Computed values

When the gas-phase dissociative ionization e⁻ + TaOCl3 → TaCl3 + O⁺ + 2 e⁻ is calculated with r2SCAN-D4//ωB97X-D3(BJ) (remark: not checked against measurements; a ground state's spin is unsure), the thermochemical threshold E_th(0 K) is 21.95 eV.
When the gas-phase reaction Ga(NEt2) → Ga(NHEt) + C2H4 is calculated with r2SCAN-D4//PBE0-D3(BJ) (remark: not checked against measurements; a lower saddle may have been missed), the ΔH^‡(298 K), single step is 264.1 kJ mol⁻¹.
We ran r2SCAN+rVV10 on the reaction Si-H* + GaMe3 → Si-GaMe2* + CH4 (ligand exchange on a hydrogen-ended surface) on Si(111), with one H on each top Si atom (1.15 nm² cell) and found that its equilibrium length of the product's newly created Ga-Si bond is 2.41 angstrom.
When HfOsSi (hafnium osmium silicide) [#189] is calculated with DFT-r2SCAN (remark: not checked against measurements; the lattice has imaginary phonons at 295 K in one or more functionals), the spin-summed Fermi surface area is 20.8 Å⁻², the average carrier speed at the Fermi level is 5.68 ×10⁵ m/s and the g(E_F), electronic density of states per atom at the Fermi level is 0.400 states/(eV atom).